Calculated properties

## gas-phase DI channel e⁻ + IrO$_{2}$H$_{2}$ → 2e⁻ + Ir(O)H$_{2}$⁺ + O
CCSD(T)//ωB97X-D3(BJ) results
remark: not checked against measurements; a large triples correction
thermochemical reaction threshold ΔE(0 K): 13.99 eV

## reduced-density amorphous InGaZnO$_{4}$ (ρ = 5.24 g cm⁻³), O atom (neighbours Ga at 1.87 Å (which has 4 O), Zn at 1.96 Å (4 O), In at 2.04 Å (5 O)), defect-free, melt-quenched sample 3, broadened by 1 eV, energy scale aligned to the experimental peak of ZnO
r2SCAN with a full core hole results
remark: such values missed their lab check; a learned potential made the glass
onset energy of the oxygen K-edge NEXAFS spectrum at the 0.25 Mb level: 532.03 eV
center of mass of the O K-edge XAS spectrum between 528 and 548 eV: 538.34 eV
energy position of peak 1 of 3 in the O K-edge X-ray absorption near-edge structure: 533.8 eV
O K-edge absorption peak energy (2nd of 3 peaks): 536.2 eV
energy position of peak 3 of 3 in the O K-edge absorption spectrum: 545.9 eV

## normal spinel magnesium aluminate, interstitial N atom
r2SCAN with HSE06 band edges results
remark: a lower state may be missing; such peaks were too low in GaN
luminescence peak if a centre of charge -1 captures a hole radiatively: 2.30 eV

## boron–thallium neutral-atom pair in isolation, lowest-energy state found, zero impact parameter, as a function of c.m. collision energy
scalar-relativistic MP2 results
remark: not checked against measurements; lacks spin-orbit coupling, which matters here
r$_{min}$ at 1 eV: 1.682 Å
r$_{min}$ at 3 eV: 1.569 Å
r$_{min}$ at 10 eV: 1.373 Å
r$_{min}$ at 30 eV: 1.131 Å
r$_{min}$ at 100 eV: 0.866 Å

## titanium aluminide [P4/mmm], shear displacement of 1/6[11$\bar{2}$] across the (111) slip plane, 3% compressive strain normal to the plane, including the work done against the constant normal stress
r2SCAN meta-GGA results
magnitude of the slip vector: 1.647 Å

## S in place of one Al atom in the top plane of the Al-terminated Al3Ta(110) surface
RPBE on rescaled rev-vdW-DF2 geometries results
remark: the same calculation in rev-vdW-DF2 missed its lab check on pure metals
S_Al defect formation energy with chemical potentials from gas-phase H$_{2}$S minus H$_{2}$ for S and the elemental solid for Al: 0.24 eV
ΔE$_{seg}$ (this site minus the equivalent site at 5.3 Å depth): -1.90 eV

## 1 ML H(fcc)/Ru(0001), (cyclopentadienyl)tris(dimethylamido)hafnium adsorbed, surface cell area 1.01 nm²
rev-vdW-DF2//r2SCAN+rVV10 results
remark: not checked against measurements; a lower, reacted state exists
E$_{ads}$ of the molecule (negative = bound): -0.85 eV

## TiSi$_{2}$(001) (Strukturbericht C54, clean surface), C atom (bonded to 3 H and C, and to Ti of the surface; one of 2 alike) of intact adsorbed GaEt3, areal coverage of 0.64 per square nanometer
PBEsol ΔSCF on r2SCAN+rVV10 geometries results
remark: not checked against measurements; the thin slab distorts; the surface is metastable, as it has a lower form; at best metastable, as a reacted form is lower
binding-energy shift of the C 1s photoemission line, vacuum-referenced by adding the adsorbate-free surface's work function, relative to C attached to 3 H and one C in gas-phase GaEt3: -1.55 eV

## gaseous Ru(NMe2)3, name: tris(dimethylamido)ruthenium
ωB97M-V without VV10//ωB97X-D3(BJ) results
remark: not checked against measurements
static isotropic electronic polarizability α$_{iso}$: 23.3 Å³

## rhodium aluminide [Pm$\bar{3}$m], random distribution of Rh on the Al sublattice, c = 6.1/100 per lattice site, or 12% relative to Al sites only
DFT (PBEsol) results
RMS atomic displacement from lattice sites: 0.09 Å
largest principal strain against the perfect crystal at equal volume (in any cell, uncertain by up to 2 points): 1.5 %

## alpha-Al2O3 [R-3c], Ru on Al's site, net spin 1 μB at charge -2 and 2 μB at charge -3, in a metastable form at charge -2
HISS results
remark: one charge is never the lowest (negative U); such values missed their lab check
E$_{abs}$ for electron photoemission to the conduction band from q = -3 (vertical): 3.28 eV
vertical transition energy for radiative hole capture, initial charge state -3: 6.16 eV

## α-quartz SiO2 [P3221], C on Si's site
HSE06 hybrid DFT results
remark: the carriers may be the host's own; a charge may not be stable
maximum stable charge state: 2 e

## zinc-blende SiGe [F-43m], P on Si's site next to interstitial F, an ordered alloy, charge 0
r2SCAN meta-GGA results
remark: such values missed their lab check; one k-point can split like atoms by about 0.3 eV
initial-state Ge 2p core-level binding energy shift relative to the pristine crystal for an atom 2.3 Å from the defect center: 0.28 eV
initial-state Ge 2p BE shift vs. the perfect crystal (avg. of 2 atoms, 2.4 Å from defect center): 0.51 eV
initial-state Si 2p core-level binding energy shift relative to the pristine crystal for an atom 2.7 Å from the defect center: 0.27 eV
initial-state Si 2p BE shift vs. the perfect crystal (avg. of 2 atoms, 3.1 Å from defect center): 0.01 eV
ΔE$_{B}$(Ge 2p) relative to the perfect crystal (initial state, mean of 2 atoms 3.7 Å from the defect centre, 3rd highest value among 3 kinds of site there): -0.29 eV
initial-state ΔE$_{B}$(Ge 2p) w.r.t. perfect crystal (one atom at r = 3.7 Å from defect center, 2nd highest value of 3 site types at this r): -0.08 eV

## tantalum nitride [P$\bar{6}$2m], Ta vacancy (V$_\text{Ta}$) diffusion, self-diffusion, rich conditions limited only by precipitation of the pure elements or spontaneous vacancies, not by secondary compounds
RPBE on r2SCAN geometries results
remark: the same calculation in r2SCAN missed its lab check; diffusion in real samples may be far faster
Q with thermal equilibrium vacancies (Ta-rich limit): 5.46 eV
Q with thermal equilibrium vacancies (N-rich limit): 3.50 eV

## SiOCN glass (H atomic fraction 11%, model stoichiometry Si$_{40}$O$_{40}$N$_{18}$C$_{10}$H$_{14}$), reaction Si-N + H2 → Si-H + H-N of one molecule with one Si-N bond, at one 1.73 Å bond picked for a low transition state, with the attacked Si bonded to 2 O, 1 N and 1 C, and the leaving N to 3 Si at angles of 107° and 135° to the bond, at the transition state
r2SCAN+rVV10 results
remark: the glass is a bond-switching model; the highest of 2 saddles; the attacked bond doesn't fully break
net charge on the attacked Si by Bader partitioning: 3.02 e
AIM charge on the departing nitrogen atom: -2.05 e
Bader charge on the attacking H atom of the molecule: -0.65 e
q$_{Bader}$(transferred H): 0.48 e

## (0001) surface of β-Si$_{3}$N$_{4}$ bearing 6.0 NH$_{2}$ and 6.0 NH per square nanometer, gain peak (mostly the C-H stretch of CH3 bonded to N; the lower in wavenumber of 2 such) in the infrared difference spectrum (after less before, reacting groups only, field normal to the surface, 20 cm-1 line width) of the step N-H* + Hf(NMe2)4 → N-Hf(NMe2)3* + HNMe2, 1.5 nm² surface cell
r2SCAN+rVV10 results
remark: not checked against measurements; the product may have lower forms
IR intensity gained per cell (single-line equivalent at equal height): 190 km/mol